First-principles data

formula; symmetry; case; functional; remark; result
F1 Na1 O4 P1 Y1; C2/m; Cl_O center, Wyckoff 4i, x = 0.24, y = 0, z = 0.99, growth conditions giving the defect its lowest formation energy; r2SCAN with HSE06 band edges; -; "formation energy at the VBM for charge state +1 -1.10 eV; formation energy at the VBM for charge state 0 4.14 eV; formation energy at the VBM for charge state -1 8.59 eV"
La1 Lu1 O3; Pnma; Lu_i center, at the allowed chemical potentials that minimize its formation energy; r2SCAN with HSE06 band edges; -; "formation energy at the VBM for charge state +3 -7.19 eV; formation energy at the VBM for charge state +2 -2.71 eV; formation energy at the VBM for charge state +1 2.00 eV; formation energy at the VBM for charge state 0 7.05 eV; formation energy at the VBM for charge state -1 12.16 eV"
Ag1 La1 O1 Te1; P4/nmm; Sr_Ag center, at the allowed chemical potentials that minimize its formation energy; r2SCAN with HSE06 band edges; further charges may be stable; "formation energy at the VBM for charge state +1 1.50 eV; formation energy at the VBM for charge state 0 3.30 eV; formation energy at the VBM for charge state -1 5.00 eV; formation energy at the VBM for charge state -2 7.21 eV; formation energy at the VBM for charge state -3 9.17 eV"
Ag1 As3 Rb2 Se6; P21/c; V_Se center, 4e site at (0.25, 0.58, 0.96), most favorable growth conditions for the defect; r2SCAN+rVV10 with HSE06 band edges; further charges may be stable; "formation energy at the VBM for charge state +2 0.24 eV; formation energy at the VBM for charge state +1 0.58 eV; formation energy at the VBM for charge state 0 0.72 eV"
Mg2 N2 Sr1; P-3m1; V_Sr center, at the allowed chemical potentials that minimize its formation energy; r2SCAN with HSE06 band edges; further charges may be stable; "formation energy at the VBM for charge state -1 4.98 eV; formation energy at the VBM for charge state -2 5.59 eV"
K3 Na2 P3 Sn1; Cmce; Ba_K center, Wyckoff site 8f, x = 0, y = 0.24, z = 0.18, optimal growth conditions for forming this defect; r2SCAN+rVV10 with HSE06 band edges; further charges may be stable; formation energy at the VBM for charge state +1 -0.81 eV
SrSc2(SeO3)4; P-1; interstitial O, in the growth that favours it most; r2SCAN with HSE06 band edges; further charges may be stable; "formation energy at the VBM for charge state 0 1.31 eV; formation energy at the VBM for charge state -2 7.64 eV"
Ge1 Pd1 S2 Se1; C2/m; N_S center, Wyckoff 4i, x = 0.13, y = 0, z = 0.96, growth conditions giving the defect its lowest formation energy; r2SCAN+rVV10 with HSE06 band edges; -; "formation energy at the VBM for charge state 0 3.26 eV; formation energy at the VBM for charge state -1 4.05 eV"
BiCuPdSe3; P212121; interstitial H, in the growth that favours it most; r2SCAN with HSE06 band edges; further charges may be stable; "formation energy at the VBM for charge state +1 0.74 eV; formation energy at the VBM for charge state -1 2.60 eV"
chalcopyrite copper gallium sulfide; -; Tm-for-Cu substitution, optimal growth conditions for forming the defect; r2SCAN with HSE06 band edges; further charges may be stable; "formation energy at the VBM for charge state +2 0.58 eV; formation energy at the VBM for charge state +1 2.30 eV; formation energy at the VBM for charge state 0 3.71 eV"
ZrO2; Pca21; Pt on Zr's site, in the growth that favours it most; r2SCAN with HSE06 band edges; -; "formation energy at the VBM for charge state +2 -0.23 eV; formation energy at the VBM for charge state +1 0.43 eV; formation energy at the VBM for charge state 0 1.66 eV; formation energy at the VBM for charge state -1 4.51 eV; formation energy at the VBM for charge state -2 7.55 eV; formation energy at the VBM for charge state -3 12.01 eV"
O12 S3 Sb2; P21/c; V_O center, 4e site at (0.21, 0.06, 0.07), most favorable growth conditions for the defect; r2SCAN with HSE06 band edges; further charges may be stable; "formation energy at the VBM for charge state +2 -2.96 eV; formation energy at the VBM for charge state +1 -0.63 eV; formation energy at the VBM for charge state 0 0.78 eV"